DFT results

a-SiYON (30.8 at.% Si, 9.2 at.% Y, 28.8 at.% O and 31.2 at.% N) | r2SCAN with HSE06's shift (remark: a learned potential made the glass) | calculated optical gap E_opt from Tauc extrapolation 4.618 eV | index of refraction at 633 nm 1.910
a-SiYON (25.8 at.% Si, 11.6 at.% Y, 50.1 at.% O and 12.5 at.% N) | r2SCAN with HSE06's shift (remark: a learned potential made the glass) | calculated optical gap E_opt from Tauc extrapolation 5.489 eV | index of refraction at 633 nm 1.768
a-SiBAlON (19.3 at.% Si, 12.1 at.% B, 8.9 at.% Al, 38.8 at.% O and 20.9 at.% N) | r2SCAN with HSE06's shift (remark: a learned potential made the glass) | calculated optical gap E_opt from Tauc extrapolation 5.257 eV | index of refraction at 633 nm 1.692
amorphous hafnium zirconium aluminum titanium oxide (Hf0.51Zr0.25Al0.14Ti0.1O1.93) | r2SCAN with HSE06's shift (remark: a learned potential made the glass) | calculated optical gap E_opt from Tauc extrapolation 4.391 eV | index of refraction at 633 nm 2.108
amorphous aluminum silicon zirconium oxide (Al0.58Si0.36Zr0.06O1.71) | r2SCAN with HSE06's shift (remark: a learned potential made the glass) | calculated optical gap E_opt from Tauc extrapolation 5.570 eV | index of refraction at 633 nm 1.630
amorphous Al38Zr36Hf26 oxynitride with 27% N | r2SCAN with HSE06's shift (remark: a learned potential made the glass) | calculated optical gap E_opt from Tauc extrapolation 3.833 eV | index of refraction at 633 nm 2.215
a-Se-Ge-Sb (37 at.% Ge and 19 at.% Sb, balance Se) | r2SCAN with HSE06's shift (remark: a learned potential made the glass; this method failed a lab check: Tauc gap, between like materials) | calculated optical gap E_opt from Tauc extrapolation 0.712 eV
a-S-As-Ge-Te (29 at.% As, 15 at.% Ge and 10 at.% Te, balance S) | r2SCAN with HSE06's shift (remark: a learned potential made the glass; this method failed a lab check: Tauc gap, between like materials) | calculated optical gap E_opt from Tauc extrapolation 1.506 eV
amorphous lanthanum silicon barium oxide (La0.55Si0.36Ba0.09O1.635) | r2SCAN with HSE06's shift (remark: a learned potential made the glass) | calculated optical gap E_opt from Tauc extrapolation 5.691 eV | index of refraction at 633 nm 1.869
amorphous Hf68Lu32 oxide | r2SCAN with HSE06's shift (remark: a learned potential made the glass) | calculated optical gap E_opt from Tauc extrapolation 5.467 eV | index of refraction at 633 nm 2.054
amorphous zirconium hafnium tantalum oxide (Zr0.44Hf0.37Ta0.19O2.095) | r2SCAN with HSE06's shift (remark: a learned potential made the glass) | calculated optical gap E_opt from Tauc extrapolation 4.976 eV | index of refraction at 633 nm 2.172
amorphous aluminum silicon hafnium tantalum oxide (Al0.51Si0.27Hf0.11Ta0.11O1.8) | r2SCAN with HSE06's shift (remark: a learned potential made the glass) | calculated optical gap E_opt from Tauc extrapolation 5.411 eV | index of refraction at 633 nm 1.717
a-Si-Ge-O (cation ratio Si:Ge = 52:48) | r2SCAN with HSE06's shift (remark: a learned potential made the glass) | calculated optical gap E_opt from Tauc extrapolation 5.683 eV | index of refraction at 633 nm 1.517
amorphous aluminum silicon tantalum oxide (Al0.85Si0.1Ta0.05O1.6) | r2SCAN with HSE06's shift (remark: a learned potential made the glass) | calculated optical gap E_opt from Tauc extrapolation 5.014 eV | index of refraction at 633 nm 1.684
amorphous Sn73Zn20W7 oxide | r2SCAN with HSE06's shift (remark: a learned potential made the glass) | calculated optical gap E_opt from Tauc extrapolation 2.804 eV | index of refraction at 633 nm 2.075
amorphous Sb54Si14Se32 | r2SCAN with HSE06's shift (remark: a learned potential made the glass; this method failed a lab check: Tauc gap, between like materials) | calculated optical gap E_opt from Tauc extrapolation 0.456 eV
a-AlHfON (34.9 at.% Al, 7.7 at.% Hf, 36.7 at.% O and 20.7 at.% N) | r2SCAN with HSE06's shift (remark: a learned potential made the glass) | calculated optical gap E_opt from Tauc extrapolation 4.497 eV | index of refraction at 633 nm 1.950
amorphous Hf45Ta26Zr16La13 oxide | r2SCAN with HSE06's shift (remark: a learned potential made the glass) | calculated optical gap E_opt from Tauc extrapolation 4.922 eV | index of refraction at 633 nm 2.120
a-Se-As-In (25 at.% As and 5 at.% In, balance Se) | r2SCAN with HSE06's shift (remark: a learned potential made the glass; this method failed a lab check: Tauc gap, between like materials) | calculated optical gap E_opt from Tauc extrapolation 1.506 eV
a-SiAlON (20.7 at.% Si, 16.3 at.% Al, 57.3 at.% O and 5.7 at.% N) | r2SCAN with HSE06's shift (remark: a learned potential made the glass) | calculated optical gap E_opt from Tauc extrapolation 6.021 eV | index of refraction at 633 nm 1.598
amorphous aluminum hafnium silicon oxide (Al0.46Hf0.35Si0.19O1.77) | r2SCAN with HSE06's shift (remark: a learned potential made the glass) | calculated optical gap E_opt from Tauc extrapolation 6.015 eV | index of refraction at 633 nm 1.790
amorphous aluminum boron magnesium oxide (Al0.41B0.37Mg0.22O1.39) | r2SCAN with HSE06's shift (remark: a learned potential made the glass) | calculated optical gap E_opt from Tauc extrapolation 6.208 eV | index of refraction at 633 nm 1.604
a-SiAlON (22.1 at.% Si, 18.1 at.% Al, 37.1 at.% O and 22.7 at.% N) | r2SCAN with HSE06's shift (remark: a learned potential made the glass) | calculated optical gap E_opt from Tauc extrapolation 5.319 eV | index of refraction at 633 nm 1.779
amorphous Al56Hf44 oxide | r2SCAN with HSE06's shift (remark: a learned potential made the glass) | calculated optical gap E_opt from Tauc extrapolation 5.816 eV | index of refraction at 633 nm 1.896
a-Zr-Si-Hf-O (cation ratio Zr:Si:Hf = 55:36:9) | r2SCAN with HSE06's shift (remark: a learned potential made the glass) | calculated optical gap E_opt from Tauc extrapolation 5.413 eV | index of refraction at 633 nm 1.923
amorphous scandium tantalum zirconium oxide (Sc0.38Ta0.34Zr0.28O1.98) | r2SCAN with HSE06's shift (remark: a learned potential made the glass) | calculated optical gap E_opt from Tauc extrapolation 4.905 eV | index of refraction at 633 nm 2.149
amorphous Ge21As18Te47Se14 | r2SCAN with HSE06's shift (remark: a learned potential made the glass; this method failed a lab check: Tauc gap, between like materials) | calculated optical gap E_opt from Tauc extrapolation 0.770 eV
amorphous Sb55Ge10Te26Se9 | r2SCAN with HSE06's shift (remark: a learned potential made the glass; this method failed a lab check: Tauc gap, between like materials) | calculated optical gap E_opt from Tauc extrapolation 0.423 eV
amorphous tantalum aluminum silicon oxide (Ta0.5Al0.26Si0.24O2.12) | r2SCAN with HSE06's shift (remark: a learned potential made the glass) | calculated optical gap E_opt from Tauc extrapolation 4.891 eV | index of refraction at 633 nm 1.860
amorphous hafnium silicon aluminum oxide (Hf0.41Si0.32Al0.27O1.865) | r2SCAN with HSE06's shift (remark: a learned potential made the glass) | calculated optical gap E_opt from Tauc extrapolation 5.836 eV | index of refraction at 633 nm 1.777
a-Se-Sb-In (35 at.% Sb and 17 at.% In, balance Se) | r2SCAN with HSE06's shift (remark: a learned potential made the glass; this method failed a lab check: Tauc gap, between like materials) | calculated optical gap E_opt from Tauc extrapolation 0.733 eV
amorphous silicon boron calcium aluminum oxide (Si0.41B0.23Ca0.19Al0.17O1.61) | r2SCAN with HSE06's shift (remark: a learned potential made the glass) | calculated optical gap E_opt from Tauc extrapolation 6.802 eV | index of refraction at 633 nm 1.541